DFT results

DFT-r2SCAN run on BiGa(BO3)2 in R-3 finished: ε_∞ (r2SCAN) = 4.07
DFT-r2SCAN run on TlBa2SbO6 in C2/m finished: ε_∞ (r2SCAN) = 5.30
DFT-r2SCAN run on K2NiF4-type Rb2MgF4 finished: ε_∞ (r2SCAN) = 2.09
DFT-r2SCAN run on Cu3SbI6 in P31m finished: ε_∞ (r2SCAN) = 7.38
DFT-r2SCAN run on LiBaAuC4 in C2 finished: ε_∞ (r2SCAN) = 4.17
DFT-r2SCAN run on Cs4MoO4(O2) in C2 finished: ε_∞ (r2SCAN) = 2.81
DFT-r2SCAN run on Cs2PbTa2O7 in R-3m finished: ε_∞ (r2SCAN) = 2.91
DFT-r2SCAN run on TlCaCl3 in Cmcm finished: ε_∞ (r2SCAN) = 3.37
DFT-r2SCAN run on LaSeBr in P2_1/c finished: ε_∞ (r2SCAN) = 5.18
DFT-r2SCAN run on Rb2SiCl6 in Fm-3m finished: ε_∞ (r2SCAN) = 2.77
DFT-r2SCAN run on LiBaInSb2 in I-4m2 finished: ε_∞ (r2SCAN) = 14.54
DFT-r2SCAN run on defect chalcopyrite mercury gallium telluride finished: ε_∞ (r2SCAN) = 10.03